Simulation summary

BEEF-vdW predicts that orthorhombic Ca3GaIn2Zn9 in No. 42 (remark: doubtful: it includes the strain energy of another functional's geometry) has a mixing enthalpy with respect to I4mm CaZn3Ga and I4mm CaZn3In of 3.131 meV atom⁻¹.